compound & case & theory & remark & ZPE correction to the forward barrier (H) [eV] & zero-point energy correction to the forward activation energy, with deuterium [eV] & zero-point energy correction to the reverse barrier for hydrogen [eV] & zero-point energy correction to the reverse barrier for deuterium [eV] & ZPE correction to the reaction energy (H) [eV] & zero-point energy contribution to ΔE of reaction, with deuterium [eV] \\
\hline
N DB with three Ga back bonds near the Si3N4/GaN interfaces on the polar faces & 0.9 Å into the GaN from interface 2, the N face, (000-1), of GaN against Si3N4, total charge 0, reaction: N-H → bare N + H on a nearby anion & r2SCAN & one path at one site in one model; only H's modes are counted; not checked against measurements & -0.147 & -0.104 & -0.136 & -0.096 & -0.011 & -0.008 \\
unsaturated bond on a C atom bonded to three Si atoms, close to the interface of SiO2 on 4H-SiC(1-100) & 0.2 Å into the 4H-SiC from interface 1, total charge 0, reaction: C• + H2 → C-H + H & r2SCAN & one path at one site in one model; only H's modes are counted; the same calculation in HSE06 missed its lab check & -0.080 & -0.056 & -0.065 & -0.046 & -0.014 & -0.010 \\
oxygen vacancy near the a-HfO2/a-InGaZnO4 interface & 1.0 Å into the amorphous InGaZnO4 from interface 1, total charge +1, reaction: H in the O vacancy → the vacancy + H on a nearby anion & r2SCAN & one path at one site in one model; may include a change elsewhere in the stack; the products have a lower arrangement; only H's modes are counted; not checked against measurements & -0.067 & -0.047 & -0.197 & -0.139 & 0.130 & 0.092 \\
near-interface Si dangling bond (back bonds: 2 Si, 1 O) in SiO2 on Si(001) & 1.2 Å into the Si from interface 1, total charge 0, reaction: Si-H + H2O → Si-OH + H2 & r2SCAN & one path at one site in one model; the products have a lower arrangement; only H's modes are counted; not checked against measurements & -0.169 & -0.119 & -0.058 & -0.041 & -0.111 & -0.079 \\
oxygen vacancy near the a-HfO2/a-SiO2 interface & 5.5 Å into the amorphous HfO2 from interface 1, total charge +1, reaction: H in the O vacancy → the vacancy + H on a nearby anion & r2SCAN & one path at one site in one model; the products have a lower arrangement; only H's modes are counted; not checked against measurements & -0.052 & -0.037 & -0.131 & -0.093 & 0.078 & 0.056 \\
O vacancy near the interface of amorphous Al2O3 on the (001) surface of bixbyite In2O3 & 1.1 Å into the amorphous Al2O3 from interface 2, total charge +1, reaction: H in the O vacancy → the vacancy + H on a nearby anion & r2SCAN & one path at one site in one model; an end point may not be fully relaxed; more than one step, with one saddle converged; the products have a lower arrangement; only H's modes are counted, with one too many at the saddle; not checked against measurements & 0.111 & 0.079 & -0.005 & -0.003 & 0.116 & 0.082 \\
an O vacancy near the interface of amorphous HfO2 on amorphous InGaZn4O7 & 0.8 Å into the amorphous HfO2 from interface 2, total charge +2, reaction: H in the O vacancy + H on a nearby anion → the vacancy + H2 & r2SCAN & one path at one site in one model; the reactants have a lower arrangement; the products have a lower arrangement; only H's modes are counted, with one too many at the saddle; not checked against measurements & -0.082 & -0.058 & -0.054 & -0.038 & -0.028 & -0.020 \\
oxygen vacancy near the a-ZrO2/a-SiO2 interface & 0.8 Å into the amorphous SiO2 from interface 1, total charge +1, reaction: H in the O vacancy → the vacancy + H on a nearby anion & r2SCAN & one path at one site in one model; only H's modes are counted; not checked against measurements & -0.103 & -0.073 & -0.156 & -0.110 & 0.053 & 0.037 \\
O vacancy near an interface of the HfO2/SiO2/Si(110) stack & 1.9 Å into the amorphous SiO2 from interface 1, the upper (110) face of Si against SiO2, total charge 0, reaction: Si-Si + H2 → Si-H + H-Si & r2SCAN & one path at one site in one model; only H's modes are counted; not checked against measurements & -0.079 & -0.056 & -0.144 & -0.102 & 0.065 & 0.046 \\
missing O atom near the interface of amorphous SiO2 with amorphous InGaZnO4, atomistic model 2 & 3.2 Å into the amorphous InGaZnO4 from interface 1, total charge +2, reaction: H in the O vacancy + H on a nearby anion → the vacancy + H2 & r2SCAN & one path at one site in one model; the products have a lower arrangement; the end differs between HSE06 and r2SCAN; only H's modes are counted, with one too many at the saddle; not checked against measurements & -0.132 & -0.093 & 0.012 & 0.008 & -0.143 & -0.101 \\
oxygen vacancy near the a-Al2O3/a-InGaZnO4 interface & 1.5 Å into the amorphous InGaZnO4 from interface 1, total charge +2, reaction: H in the O vacancy + H on a nearby anion → the vacancy + H2 & r2SCAN & one path at one site in one model; the products have a lower arrangement; only H's modes are counted; not checked against measurements & -0.094 & -0.066 & 0.008 & 0.006 & -0.102 & -0.072 \\
a Ge dangling bond (backed by two Si and one Ge) near the interface of SiO2 on relaxed Si0.5Ge0.5(001) & 1.4 Å into the Si0.5Ge0.5 from interface 1, total charge 0, reaction: Ge-H → bare Ge + H in a nearby bond & r2SCAN & one path at one site in one model; only H's modes are counted; the same calculation in HSE06 missed its lab check & -0.069 & -0.049 & -0.055 & -0.039 & -0.014 & -0.010 \\
(Ga2Al)≡N• dangling bond near the Si3N4/polar Al0.25Ga0.75N interfaces & 0.8 Å into the Al0.25Ga0.75N from interface 2, the N face, (000-1), of Al0.25Ga0.75N against Si3N4, total charge +1, reaction: N-H + H on an anion → bare N + H2 & r2SCAN & one path at one site in one model; an end point may not be fully relaxed; the path dips below its start; more than one step, with one saddle converged; a lower spin state wasn't relaxed; only H's modes are counted; not checked against measurements & -0.317 & -0.224 & -0.069 & -0.048 & -0.248 & -0.176 \\
As dangling bond with one As, one Ga and one In back-bond near the Al2O3/As-terminated In0.5Ga0.5As(001) interface & 1.4 Å into the In0.5Ga0.5As from interface 2, the lower As-terminated (001) face of In0.5Ga0.5As against Al2O3, total charge +1, reaction: As-H + H in a bond of the channel → bare As + H2 & r2SCAN & one path at one site in one model; the bonds that change differ from those named; more than one step, with one saddle converged; the reactants have a lower arrangement; the products have a lower arrangement; only H's modes are counted, with one too many at the saddle; not checked against measurements & -0.070 & -0.050 & -0.066 & -0.047 & -0.004 & -0.003 \\
near-interface Ge dangling bond (back bonds: 2 Ge, 1 O) in Al2O3 on Ge(001) & 0.9 Å into the Ge from interface 1, the upper (001) face of Ge against Al2O3, total charge +1, reaction: Ge-H + H on an anion → bare Ge + H2 & r2SCAN & one path at one site in one model; only H's modes are counted; not checked against measurements & -0.147 & -0.104 & 0.013 & 0.009 & -0.160 & -0.113 \\
an O vacancy near the interface of amorphous Al2O3 on amorphous InGaZn4O7 & 0.7 Å into the amorphous Al2O3 from interface 1, total charge +2, reaction: H in the O vacancy + H on a nearby anion → the vacancy + H2 & r2SCAN & one path at one site in one model; the reactants have a lower arrangement; only H's modes are counted, with one too many at the saddle; not checked against measurements & -0.008 & -0.005 & 0.071 & 0.050 & -0.078 & -0.056 \\
oxygen atom at a regular site near the amorphous HfO2/amorphous In3GaZn2O8 interface & 2.8 Å into the amorphous In3GaZn2O8 from interface 2, total charge +1, reaction: O-H → H on another O, sought towards the channel's middle & r2SCAN & one path at one site in one model; an end point may not be fully relaxed; the start is hardly a minimum; the products have a lower arrangement; only H's modes are counted, with one too many at the saddle; not checked against measurements & -0.089 & -0.063 & -0.115 & -0.081 & 0.026 & 0.018 \\
a Si dangling bond (backed by three C) near the interface of Al2O3 on 4H-SiC(0001) & 0.8 Å into the 4H-SiC from interface 1, the Si face, (0001), of 4H-SiC against Al2O3, total charge 0, reaction: Si• + HF → Si-F + H & r2SCAN & one path at one site in one model; a route with other bond changes is lower; only H's modes are counted, with one too many at the saddle; not checked against measurements & -0.135 & -0.096 & 0.008 & 0.006 & -0.143 & -0.101 \\
O monovacancy close to the am-Al2O3/beta-Ga2O3(-201) heterointerface & 0.7 Å into the amorphous Al2O3 from interface 2, total charge 0, reaction: the O vacancy + H2 → 2 H on its cations & r2SCAN & one path at one site in one model; only H's modes are counted; not checked against measurements & -0.123 & -0.087 & -0.100 & -0.071 & -0.023 & -0.016 \\
O vacancy near the interface between amorphous HfO2 and monolayer WS2, HfO2 on top & 1.1 Å into the amorphous HfO2 from interface 1, total charge 0, reaction: the O vacancy + H2 → 2 H on its cations & r2SCAN+rVV10 & one path at one site in one model; only H's modes are counted, with one too many at the saddle; not checked against measurements & -0.065 & -0.046 & -0.019 & -0.013 & -0.046 & -0.032 \\
regular O atom near the interface of amorphous SiO2 on β-Ga2O3(-201) & 1.3 Å into the amorphous SiO2 from interface 2, total charge +1, reaction: among the atoms of O-H, a step that breaks Ga-O, Ga-O and O-H and forms O-H & r2SCAN & one path at one site in one model; a more direct path may be much lower; the products have a lower arrangement; only H's modes are counted; not checked against measurements & -0.141 & -0.100 & -0.132 & -0.094 & -0.009 & -0.006 \\
oxygen vacancy near the a-HfO2/a-Al2O3 interface & 0.1 Å into the amorphous Al2O3 from interface 1, total charge 0, reaction: the O vacancy + H2 → 2 H on its cations & r2SCAN & one path at one site in one model; more than one step, with one saddle converged; a lower spin state wasn't relaxed; only H's modes are counted, with one too many at the saddle; not checked against measurements & 0.017 & 0.012 & -0.010 & -0.007 & 0.027 & 0.019 \\
nitrogen vacancy (V_N) in the vicinity of the Al2SiO5/GaN(0001) interface & 1.5 Å into the GaN from interface 1, the Ga face, (0001), of GaN against Al2SiO5, total charge +2, reaction: H in the N vacancy → the vacancy + H on a nearby anion & r2SCAN & one path at one site in one model; only H's modes are counted; not checked against measurements & -0.049 & -0.034 & -0.196 & -0.138 & 0.147 & 0.104 \\
an O vacancy near the interface of HfO2/SiO2 on Si0.75Ge0.25(001) strained to Si & 0.3 Å into the Si0.75Ge0.25 from interface 1, the upper (001) face of Si0.75Ge0.25 against SiO2, total charge +1, reaction: Si-H-Si → Si-Si + H on a nearby anion & r2SCAN & one path at one site in one model; the products have a lower arrangement; only H's modes are counted; not checked against measurements & -0.038 & -0.027 & -0.164 & -0.116 & 0.126 & 0.089 \\